Simulation summary

amorphous HfO2 with 6.7 OH per nm², reaction O-H* + HfI4 → O-HfI3* + HI at a full inhibitor layer of (dimethylamino)trimethylsilane (bound by SiMe3(NMe2) + H* → SiC3H9* + C2H7N; 2.5 per nm²), 1.19 nm² cell, gas at 10 Pa
functional: transition-state theory on r2SCAN+rVV10
remark: not checked against measurements; one patch of a glass that a learned potential made; with estimated vibrations
common logarithm of the net per-site reaction rate in s⁻¹ at 150 °C, competition from other reactions ignored: -6.9
common logarithm of the net per-site reaction rate in s⁻¹ at 250 °C, competition from other reactions ignored: -5.9
common logarithm of the net per-site reaction rate in s⁻¹ at 350 °C, competition from other reactions ignored: -5.2

amorphous Ta2O5 with 4.7 OH/nm², reaction O-[C5H13O2Si]* + MoCl5 → O-MoCl4* + [C5H13O2Si]Cl at a full inhibitor layer of trimethoxy(propyl)silane (bound by Si(nPr)(OMe)3 + H* → SiC5H13O2* + CH4O; 1.6 per nm²), less one molecule per cell,, 1.27 nm² surface unit cell, gas-phase pressure of 10 Pa
functional: transition-state theory on r2SCAN+rVV10
remark: not checked against measurements; a higher saddle may lie on the way; from a constrained structure, not a true saddle; one patch of a glass that a learned potential made; other bonds change too; the slab has a lower form; with estimated vibrations
common logarithm of the net per-site reaction rate in s⁻¹ at 250 °C, competition from other reactions ignored: -15.9
common logarithm of the net per-site reaction rate in s⁻¹ at 400 °C, competition from other reactions ignored: -12.3
common logarithm of the net per-site reaction rate in s⁻¹ at 550 °C, competition from other reactions ignored: -10.2

hydroxylated rutile-type SnO2(110) with 4.7 μ1-OH and 4.7 μ2-OH per nm², reaction O-H* + Ru(EtCp)2 → O-Ru(EtCp)* + EtCpH (Ru(EtCp)2 = bis(ethylcyclopentadienyl)ruthenium) at a full inhibitor layer of (dimethylamino)trimethylsilane (bound by SiMe3(NMe2) + H* → SiC3H9* + C2H7N; 2.3 per nm²), 1.29 nm² surface unit cell, gas-phase pressure of 10 Pa
functional: transition-state theory on rev-vdW-DF2//r2SCAN+rVV10
remark: not checked against measurements; from a constrained structure, not a true saddle; its electronic state is in doubt; sensitive to the slab's thickness; the final products' energy is unknown; with estimated vibrations
common logarithm of the net per-site reaction rate in s⁻¹ at 150 °C, competition from other reactions ignored: -63.1
common logarithm of the net per-site reaction rate in s⁻¹ at 250 °C, competition from other reactions ignored: -51.1
common logarithm of the net per-site reaction rate in s⁻¹ at 350 °C, competition from other reactions ignored: -42.9

bare Cu(111) slab, reaction Ru(EtCp)(dmpd) → Ru(dmpd)* + EtCp* (Ru(EtCp)(dmpd) = (2,4-dimethylpentadienyl)(ethylcyclopentadienyl)ruthenium) at a full inhibitor layer of butanethiol (bound by BuSH → C4H9S* + ½ H2; 6.1 per nm²), 1.48 nm² surface unit cell, gas-phase pressure of 10 Pa
functional: transition-state theory on optB88-vdW//r2SCAN+rVV10
remark: not checked against measurements; a surface atom is drawn up, over an unknown barrier; from a constrained structure, not a true saddle; its electronic state is in doubt; the final products' energy is unknown; with estimated vibrations
common logarithm of the net per-site reaction rate in s⁻¹ at 150 °C, competition from other reactions ignored: -40.6
common logarithm of the net per-site reaction rate in s⁻¹ at 250 °C, competition from other reactions ignored: -33.1
common logarithm of the net per-site reaction rate in s⁻¹ at 350 °C, competition from other reactions ignored: -28.0

amorphous Al2O3 with 7.2 OH/nm², reaction WOCl4 → WOCl3* + Cl* at a full inhibitor layer of aniline (bound by aniline + OH* → C6H6N* + H2O; 4.5 per nm²), 1.11 nm² surface unit cell, gas-phase pressure of 10 Pa
functional: transition-state theory on r2SCAN+rVV10
remark: not checked against measurements; from a constrained structure, not a true saddle; one patch of a glass that a learned potential made; the final products' energy is unknown; the slab has a lower form; with estimated vibrations
common logarithm of the net per-site reaction rate in s⁻¹ at 250 °C, competition from other reactions ignored: -38.9
common logarithm of the net per-site reaction rate in s⁻¹ at 400 °C, competition from other reactions ignored: -30.7
common logarithm of the net per-site reaction rate in s⁻¹ at 550 °C, competition from other reactions ignored: -25.4

TiN (100), bare, reaction RuCpEt(CO)2 → Ru(C5H5)(CO)2* + Et* (RuCpEt(CO)2 = dicarbonyl(cyclopentadienyl)(ethyl)ruthenium) at a full inhibitor layer of aniline (bound by aniline → C6H6N* + ½ H2; 4.5 per nm²), less one molecule per cell,, 1.78 nm² surface unit cell, gas-phase pressure of 10 Pa
functional: transition-state theory on optB88-vdW//r2SCAN+rVV10
remark: not checked against measurements; the product can fall back, so it assumes a further step that takes 1 s; with estimated vibrations
common logarithm of the net per-site reaction rate in s⁻¹ at 150 °C, competition from other reactions ignored: -14.7
common logarithm of the net per-site reaction rate in s⁻¹ at 250 °C, competition from other reactions ignored: -14.7
common logarithm of the net per-site reaction rate in s⁻¹ at 350 °C, competition from other reactions ignored: -14.7

bare Ru(0001) slab, reaction C7H18NSi* + H2 → SiMe3(NEt2) + H* at a full inhibitor layer of (diethylamino)trimethylsilane (bound by SiMe3(NEt2) → SiC7H18N* + ½ H2; 1.9 per nm²), 1.57 nm² surface unit cell, gas-phase pressure of 10 Pa
functional: transition-state theory on optB88-vdW//r2SCAN+rVV10
remark: r2SCAN+rVV10 missed its lab check on layers' densities and losses; includes a rearrangement of the surface; other bonds change too; the adsorbed molecule has a nearly broken bond; the loss may only thin the layer; the saddle covers only part of the step
common logarithm of the net per-site reaction rate in s⁻¹ at 150 °C, competition from other reactions ignored: 1.9
common logarithm of the net per-site reaction rate in s⁻¹ at 250 °C, competition from other reactions ignored: 2.2
common logarithm of the net per-site reaction rate in s⁻¹ at 350 °C, competition from other reactions ignored: 2.4
common logarithm of the net per-site reaction rate in s⁻¹ at 450 °C, competition from other reactions ignored: 2.5

bare W(110) slab, reaction MoO2Cl2 → MoO2Cl* + Cl* at a full inhibitor layer of butanethiol (bound by BuSH → C4H9S* + ½ H2; 6.1 per nm²), less one molecule per cell,, 1.48 nm² surface unit cell, gas-phase pressure of 10 Pa
functional: transition-state theory on rev-vdW-DF2//r2SCAN+rVV10
remark: not checked against measurements; from a constrained structure, not a true saddle; the adsorbed precursor is ionized, so this holds only at about one per cell; the inhibitors move aside, over an unknown barrier; the reference layer relaxed to a lower form; the top may be a constrained point on the way into the layer; with estimated vibrations
common logarithm of the net per-site reaction rate in s⁻¹ at 250 °C, competition from other reactions ignored: 3.9
common logarithm of the net per-site reaction rate in s⁻¹ at 400 °C, competition from other reactions ignored: 3.1
common logarithm of the net per-site reaction rate in s⁻¹ at 550 °C, competition from other reactions ignored: 2.5

amorphous SiO2 with 4.1 OH per nm², carrying the product of O-H* + MoCp2H2 → O-MoH(C5H5)2* + H2, reaction MoH(C5H5)2* + H2 → MoH2(C5H5)2* + H* (with that H on an atom that held the fragment, and then MoC10H12 leaves to the gas), 1.45 nm² cell, gas at 10 Pa
functional: transition-state theory on optB88-vdW//r2SCAN+rVV10
remark: not checked against measurements; an approximate top, which may be no true saddle; an upper limit; one patch of a glass that a learned potential made; the precursor's own reaction is doubtful; the slab has a lower form
common logarithm of the net per-site reaction rate in s⁻¹ at 150 °C, competition from other reactions ignored: -9.9
common logarithm of the net per-site reaction rate in s⁻¹ at 250 °C, competition from other reactions ignored: -7.4
common logarithm of the net per-site reaction rate in s⁻¹ at 350 °C, competition from other reactions ignored: -5.6
common logarithm of the net per-site reaction rate in s⁻¹ at 450 °C, competition from other reactions ignored: -4.3

hydroxylated (0001) face of hexagonal wurtzite ZnO with OH in bridging positions at 5.6 groups per nm², reaction [C6H6N]* + HfCl4 → Cl* + [C6H6N]HfCl3 at a full inhibitor layer of aniline (bound by aniline + OH* → C6H6N* + H2O; 4.9 per nm²), less one molecule per cell,, 1.44 nm² surface unit cell, gas-phase pressure of 10 Pa
functional: transition-state theory on rev-vdW-DF2//r2SCAN+rVV10
remark: not checked against measurements; from a constrained structure, not a true saddle; in the adsorbed product the ligand only bridges to the surface; the constraint may raise the top; the polar slab has an unscreened field; with estimated vibrations
common logarithm of the net per-site reaction rate in s⁻¹ at 150 °C, competition from other reactions ignored: -11.9
common logarithm of the net per-site reaction rate in s⁻¹ at 250 °C, competition from other reactions ignored: -9.8
common logarithm of the net per-site reaction rate in s⁻¹ at 350 °C, competition from other reactions ignored: -8.4

Cu2O(100) with 5.6 bridging OH per nm² (a model of copper's native oxide), carrying the product of Mo(cht)(CO)3 → Mo(cht)(CO)2* + CO, reaction Mo(cht)(CO)2* + H2 → Mo(cht)(CO)(H2)* + CO, 1.43 nm² cell, gas at 10 Pa
functional: transition-state theory on optB88-vdW//r2SCAN+rVV10
remark: not checked against measurements; an unconfirmed saddle; the adsorbed and transition states count from slightly different forms of the surface; with estimated vibrations
common logarithm of the net per-site reaction rate in s⁻¹ at 150 °C, competition from other reactions ignored: -12.2
common logarithm of the net per-site reaction rate in s⁻¹ at 250 °C, competition from other reactions ignored: -8.9
common logarithm of the net per-site reaction rate in s⁻¹ at 350 °C, competition from other reactions ignored: -6.8
common logarithm of the net per-site reaction rate in s⁻¹ at 450 °C, competition from other reactions ignored: -5.2

Ge(100)-(2×1) with two H per dimer, one on each dimer atom, reaction Ge-H* + Ru(EtCp)2 → Ge-Ru(EtCp)* + EtCpH (Ru(EtCp)2 = bis(ethylcyclopentadienyl)ruthenium), 1.28 nm² surface unit cell, gas-phase pressure of 10 Pa
functional: transition-state theory on rev-vdW-DF2//r2SCAN+rVV10
remark: this method missed its lab check on sticking probabilities; a lower path may exist; with estimated vibrations
common logarithm of the net per-site reaction rate in s⁻¹ at 150 °C, competition from other reactions ignored: -17.2
common logarithm of the net per-site reaction rate in s⁻¹ at 250 °C, competition from other reactions ignored: -13.1
common logarithm of the net per-site reaction rate in s⁻¹ at 350 °C, competition from other reactions ignored: -10.2
common logarithm of the net per-site reaction rate in s⁻¹ at 450 °C, competition from other reactions ignored: -8.2